Simulation summary

Task: estimate the r²SCAN-D4/SMD//B3LYP-D4 result for the aqueous cleavage of the Si-N bond of Si(CH3)(NH2)2-NHSiH3 (a cluster model of SiCN) by F⁻ with NH4⁺ (3 further explicit waters, etchant at 1 mol/L, its parts already together, associative path) (remark: this method missed its lab check; probably overstates the barrier, as another protonated group would leave first; ωB97M-V's Si-N barriers are far below those from measured etch rates).
Answer: Gibbs free energy barrier at 25 °C (largest rise from the reactants or any preceding minimum) 55.0 kJ/mol and log10 k (Eyring, per bond, k in s⁻¹, 25 °C, 1 M preassociated etchant) 3.2